First-principles data

When Sr4Ti3O10 in the Ruddlesden-Popper structure with aluminum and niobium dopants on titanium sites (1 Al and 1 Nb in 2 formula units) (lowest arrangement found, stress-free, space group Cmmm) is calculated with r2SCAN+rVV10 (remark: not checked against measurements), the avg. bond distance for Nb is 1.975 Å, the minimum first-shell bond length R_min of Nb is 1.968 Å, the ECN of Nb is 6, the max. Nb displacement from ideal site is 0.00 Å and the max. O displacement from ideal site is 0.07 Å.